We ran DFT-r2SCAN on fcc Ir Σ9 (221)[1-10] symmetrical tilt grain boundary with B impurity (substituting for Ir 0.9 Å from the boundary plane, one solute atom per 0.89 nm²) (remark: this method missed its lab check; the solute relaxes over 1 Å off that site) and found that its E_seg relative to an interstitial site in bulk Ir (negative if bound) is -0.10 eV.